Simulation summary

Compound; Space group; Case; Functional; Remark; Result
fcc Pt; -; Co(Pt) defect; DFT (PBEsol); this method missed its lab check; "V_rel -3.5 Å3; formation energy sensitivity to equibiaxial tensile strain in the (111) plane, ∂E_form/∂ε 49 meV/%; strain derivative of the defect formation energy under uniaxial tension along [100] 11 meV/%"
gaseous Mn(O2CH)2⁻; -; septet, anion of: bis(formato)manganese; ωB97X-D3(BJ); a ground state's spin is unsure; zero-point vibrational energy (ZPVE) 1.248 eV
pre-reactive complex in the gas-phase reaction of MoCl5 with Si(CH3)(OSiH3)3 to give Mo(CH3)Cl4 and SiCl(OSiH3)3; -; "doublet; second reactant: a molecular model of a methyl; surface modeled: a low-k organosilicate"; ωB97X-D3(BJ); -; "entropy with respect to the infinitely separated reactants (298 K, 1 bar) -206.0 J/(mol K); d(Mo–O) of the additional bond between the reactants 2.29 angstrom; MBO of the extra Mo–O bond between the two reactants 0.23; net charge of the first reactant fragment from Hirshfeld population analysis 0.01 e; spin density summed over the first reactant's atoms 0.98"
melt-quenched amorphous InGaZnO4 (quench rate 270 K/ps); -; "O atom (of a hydroxyl; neighbours Zn at 2.01 Å (which has 5 O), In at 2.14 Å (5 O); H at 0.979 Å; 0.98 Å from the defect) at an O vacancy holding two H (charge +2; as one H on metal and a hydroxyl; the missing O was bonded to 2 In and 1 Ga; nearest metals Ga at 1.8 Å, In at 2.4 Å, Zn at 2.9 Å, In at 3.0 Å and In at 3.7 Å)"; r2SCAN ΔSCF; "a learned potential made the glass; without the cell's charged background, about 0.2 eV higher per unit of positive charge"; O 1s core-level shift (CLS) from the mean O binding energy in the pristine film 1.22 eV
Ru; P63/mmc; free-standing 1.76 nm thick (11-20) film, 13 atomic layers; PBEsol on rescaled r2SCAN geometries; functionals differ widely on its moments; maximum magnetic moment per atomic site 0.00 μB
[Ni(OH)3(H2O)3]- (solvent: water); -; distorted octahedral, triplet; ωB97M-V/SMD//B3LYP-D4 with no outer waters; -; "Ni–OH Wiberg bond index (min) 0.23; highest WBI among the Ni–OH bonds 0.25; min. Ni–O(aqua) Wiberg bond order (WBO) 0.10; largest Ni–O(water) Wiberg bond index 0.12"
neutral Si atom interacting with a neutral Au atom in vacuum; -; lowest-energy state found, classical scattering from the repulsive branch, as a function of c.m. collision energy; scalar-relativistic r2SCAN; not checked against measurements; "transport cross section at 100 eV 3.99 Å²; transport cross section at 300 eV 2.52 Å²; transport cross section at 1000 eV 1.33 Å²; transport cross section at 3000 eV 0.671 Å²"
alpha-quartz SiO2; P3_221; (Ge(Si)–C(O)) defect complex, charge -2, atom: Si with 3 O at 1.63 to 1.65 Å and 1 C at 1.79 Å, part of the defect; PBEsol ΔSCF on r2SCAN geometries; "such values missed their lab check; the frozen core may make Si's shifts 10 to 20% too large"; Si 2p XPS chemical shift relative to the defect-free host -2.79 eV